{"compound": "TlVO3", "space_group": "Cm", "method": "derived from perturbation theory for the dielectric response (r²SCAN)", "greatest of the three principal refractive indices": 2.63, "largest principal Born effective charge of V [e]": 7.59}
{"compound": "rhombohedral KSn3SbTe5", "space_group": "R3m", "method": "derived from perturbation theory for the dielectric response (r²SCAN)", "greatest of the three principal refractive indices": 5.70, "average transverse effective charge of antimony [e]": 7.88}